First-principles data

Q: What does r2SCAN+rVV10 give for the etch step (*O)SiF3 + FNO(g) → *ONO + SiF4(g) (FNO breaking the last Si-O back bond; once the site has reacted with 1 HF) on hydroxylated α-quartz SiO2(0001) (9.7 geminal silanols/nm²) (cell area 1.44 nm²) (remark: not checked against measurements; a better way to the gas may need less)?
A: The desorption energy of the gas-phase product is 0.49 eV.